AgMgGaSe3 (Cm) by r2SCAN+rVV10 -> minimum gallium–selenium bond distance d<sub>min</sub> 2.35 Å, minimum magnesium–selenium bond distance d<sub>min</sub> 2.53 Å, minimum silver–selenium bond distance d<sub>min</sub> 2.63 Å
CuIn5Se4S4 (P-42m) by r2SCAN+rVV10 -> minimum copper–sulfur bond distance d<sub>min</sub> 2.31 Å, minimum indium–sulfur bond distance d<sub>min</sub> 2.45 Å, minimum indium–selenium bond distance d<sub>min</sub> 2.60 Å